Computed values

Formula; Space group; Case; Theory; Result
Zr2CN; P4/mmm, no. 123; +3% biaxial strain in the (100) plane; GGA-PBE; lowest optical phonon at the zone centre (negative if imaginary) 190.4 cm⁻¹
Co2NiSi6; I4/mmm, no. 139; +2.4% biaxial strain in the (001) plane; PET-OMat-S (machine-learned potential); lowest optical phonon at the zone centre (negative if imaginary) 118.2 cm⁻¹
YSc; P-6m2, no. 187; -2.4% biaxial strain in the (0001) plane; PET-MAD-S 1.6 (machine-learned potential); lowest optical phonon at the zone centre (negative if imaginary) 107.6 cm⁻¹
Cs2NaCl3; P-3m1, no. 164; -; RPBE+D3; lowest optical phonon at the zone centre (negative if imaginary) 41.86 cm⁻¹
germanium; P63/mmc, no. 194; -; r²SCAN; lowest optical phonon at the zone centre (negative if imaginary) -57.68 cm⁻¹
CdLa2P2Te; P-6m2; -; GGA-PBE; "lowest optical phonon at the zone centre (negative if imaginary) 34.24 cm⁻¹; mean electronic relative permittivity 8.509"
CaCdO2; P4/mmm, no. 123; +1.2% biaxial strain in the (001) plane; LDA; lowest optical phonon at the zone centre (negative if imaginary) 130.0 cm⁻¹
ZrPtSe4; P2/m; +1.12% shear strain between [001] and [010]; PBE+D3(BJ); lowest optical phonon at the zone centre (negative if imaginary) -114.6 cm⁻¹
ScAsSe2Te; R3m; on the lattice of ScSbSe2Te; PET-OMat-S+D3(BJ) (machine-learned potential); lowest optical phonon at the zone centre (negative if imaginary) 43.41 cm⁻¹
GaAl2PAs2; I-4m2, no. 119; +2% biaxial strain in the (001) plane; GGA-PBE; lowest optical phonon at the zone centre (negative if imaginary) 84.50 cm⁻¹
BC8 silicon; -; -; Tersoff (force field); lowest optical phonon at the zone centre (negative if imaginary) 178.4 cm⁻¹
BiGa4AlN6; P3m1, no. 156; -; PET-MAD-S 1.6 (machine-learned potential); lowest optical phonon at the zone centre (negative if imaginary) 37.72 cm⁻¹